Calculated properties

compound; system; method; remark; result
α-cristobalite SiO₂(101) surface with 4.9 single silanols/nm²; etch step (*O)SiF(CH3)2 + HCl(g) → *OH + SiClF(CH3)2(g) (HCl breaking the last Si-O back bond), cell area 1.63 nm²; r2SCAN+rVV10; charges from the smooth valence density; "Bader charge of the reacting O atom at the transition state -1.52 e; Bader charge of the reacting Si atom at the transition state 2.89 e; Bader charge of the reacting Cl atom at the transition state -0.75 e; Bader charge of the reacting H atom at the transition state 0.69 e"
GaN(0001) with three quarters of the topmost Ga atoms bearing OH and the remaining quarter bearing H₂O; reaction O-H* + InMe3 → O-InMe2* + CH4 (first ligand exchange), 1.05 nm² supercell; r2SCAN+rVV10; "other bonds change too; the polar slab has an unscreened field"; "Bader charge of the reacting O atom at the transition state -1.28 e; Bader charge of the reacting H atom at the transition state 0.52 e; Bader charge of the reacting In atom at the transition state 1.41 e; Bader charge of the reacting C atom at the transition state -0.51 e"